Within r²SCAN, TiPt<sub>3</sub> (Pmmn) is found to have a reflectivity at 589 nm of 56.61 %, an extinction coefficient at 589 nm of 3.211 and an extinction coefficient at 193 nm of 2.073.

AgHg<sub>2</sub>GaS<sub>4</sub> (I-42m) was studied in BLYP, where its average volume per atom equals 26 Å³ per atom.

Within GGA-PBEsol, VIrCoSn (F-43m) (on the lattice of MnIrCoSn) is found to have a density of electronic states g(E) within roughly 0.2 eV on either side of the Fermi level of 0.989 states/eV per atom, an average electron speed at the Fermi level of 1.583 10⁵ m/s, a spin polarization around the Fermi energy of 36.55 % and a largest atomic spin magnetic moment of 1.362 μB.

Co<sub>5</sub>Ni<sub>3</sub>Pd<sub>2</sub> (Amm2) was studied in EAM (force field), where its B<sub>0</sub> equals 168 GPa.

Within HSE06+D3, ordered Mg<sub>0.5</sub>Cd<sub>0.5</sub>PbO<sub>2</sub> (Pmm2) (remark: doubtful: it relaxed to a cell whose proportions differ from the given one's by over 8%) is found to have an onset of the high-absorption region (α ≥ 10/μm) of 2.961 eV, a reflectivity at 589 nm of 14.66 %, a real part of the complex refractive index at 589 nm of 2.241, an extinction coefficient at 589 nm of 0.000, a real part of the complex refractive index at 193 nm of 2.107 and an extinction coefficient at 193 nm of 1.019.

TaVN2 (P-3m1) was studied in GGA-PBEsol, where its computed energy band gap equals 0.0 eV.

Within rVV10, CFN (I4mm) is found to have a minimum optical phonon frequency ω<sub>min</sub> at the Γ point (imaginary modes negative) of 135.6 cm⁻¹.

Zr3As4 (I-43d) was studied in r²SCAN, where its formation energy from the elements equals -1.1 eV per atom.